Calculations on Lu₂In₂S in R3̄m, rhombohedral with r2SCAN (remark: without LO-TO splitting) yield a top zone-centre optical mode of 309 1/cm.
Calculations on BaSrPt₂O₆ in Amm2, orthorhombic with MACE-MPA-0 (machine-learned potential) (remark: without LO-TO splitting) yield a top zone-centre optical mode of 509 1/cm.
With PBEsol, we obtain for Zr₂MoC₂N in P3̄m1, trigonal (remark: without LO-TO splitting) a top zone-centre optical mode of 616 1/cm.
With PBEsol, we obtain for lead metastannate in R3̄, rhombohedral (P = 9 GPa) (remark: without LO-TO splitting) a top zone-centre optical mode of 630 1/cm.
With PBEsol, we obtain for CdSiN₂ in I4̄2d, tetragonal (remark: without LO-TO splitting) a top zone-centre optical mode of 895 1/cm.
With r2SCAN, we obtain for NbCo in P2/m, monoclinic (remark: without LO-TO splitting) a top zone-centre optical mode of 239 1/cm.
With HSE06, we obtain for Zr₃PdCu₂Al₃ in P6̄2m, hexagonal (remark: without LO-TO splitting) a top zone-centre optical mode of 339 1/cm.
Calculations on Sc₄AsSe₃ in Cmmm, orthorhombic (biaxially strained by +3% in the (001) plane, cell otherwise fixed) with PBEsol (remark: without LO-TO splitting) yield a top zone-centre optical mode of 249 1/cm.
Calculations on TaNbCN in P3̄m1, trigonal with PET-MAD-S 1.6 (machine-learned potential) (remark: without LO-TO splitting) yield a top zone-centre optical mode of 578 1/cm.
Calculations on Ga₂Al₂As₃Sb in C2, monoclinic with GFN1-xTB (tight binding) (remark: without LO-TO splitting) yield a top zone-centre optical mode of 339 1/cm.
With PBEsol, we obtain for La₂FeZnO₆ in R3̄, rhombohedral (P = 5 GPa) (remark: without LO-TO splitting) a top zone-centre optical mode of 713 1/cm.
Calculations on Mg₄CdS₅ in R3m, rhombohedral with PET-MAD-S 1.6 (machine-learned potential) (remark: without LO-TO splitting) yield a top zone-centre optical mode of 413 1/cm.
With r2SCAN+D3(BJ), we obtain for TaPt₂S₃Se₃ in P3m1, trigonal (uniaxially strained by -2.4% along [11̄00]) (remark: without LO-TO splitting) a top zone-centre optical mode of 345 1/cm.
With PBEsol, we obtain for SrPt₂Zn₃ in P6/mmm, hexagonal (applied [112̄0]–[11̄00] shear of +3.38%) (remark: without LO-TO splitting) a top zone-centre optical mode of 227 1/cm.
With r2SCAN, we obtain for Ga₃AlN₄ in I4̄2m, tetragonal (uniaxially strained by -1.5% along [001]) (remark: without LO-TO splitting) a top zone-centre optical mode of 720 1/cm.
With r2SCAN, we obtain for Hf₂RuAu in Fm3̄m, cubic (remark: without LO-TO splitting) a top zone-centre optical mode of 137 1/cm.
Calculations on Ca₂HgPb in Fm3̄m, cubic (lattice fixed to that of Ca₂HgGe) with r2SCAN (remark: without LO-TO splitting) yield a top zone-centre optical mode of 199 1/cm.
Calculations on α-arsenic triselenide (+2.25% equibiaxial strain in (010)) with rVV10 (remark: without LO-TO splitting) yield a top zone-centre optical mode of 254 1/cm.
Calculations on CdZn₃STe₃ in R3m, rhombohedral with r2SCAN (remark: without LO-TO splitting) yield a top zone-centre optical mode of 256 1/cm.
With HSE06, we obtain for LaHS2 in P21/m (remark: without LO-TO splitting) a top zone-centre optical mode of 2708 1/cm.
Calculations on Ga2AlP3 in I-4m2 (+0.75% biaxial strain in the (001) plane) with r2SCAN (remark: without LO-TO splitting) yield a top zone-centre optical mode of 448 1/cm.
With PBEsol, we obtain for Al3Ga2Sb2As3 in Cm (+0.5% biaxial strain in the (001) plane) (remark: without LO-TO splitting) a top zone-centre optical mode of 347 1/cm.
Calculations on MgAu₂Sn in P4/mmm, tetragonal with HSE06 (remark: without LO-TO splitting) yield a top zone-centre optical mode of 211 1/cm.
Calculations on VMo2CrO6 in R3 (at 4 GPa) with PBEsol (remark: without LO-TO splitting) yield a top zone-centre optical mode of 709 1/cm.